compound & functional & remark & Ea,fwd (from the adjacent pre-TS minimum) [eV] & intrinsic reverse barrier from the local minimum adjoining the transition state on the product side [eV] \\
\hline
decomposition of *CH2OH to *CH2 and *OH over CoSi2(111) & non-spin-polarized r2SCAN+rVV10//rev-vdW-DF2 & the same calculation in rev-vdW-DF2 missed its lab check; these minima needn't be the lowest & 0.066 & 1.535 \\